[DFT-r2SCAN] Rb2HgPdF6 in P4/mbm: D_calc = 5.79 g/cm3, energy relative to the most stable decomposition products = 4 meV atom⁻¹, atomisation energy per atom = 3.29 eV atom⁻¹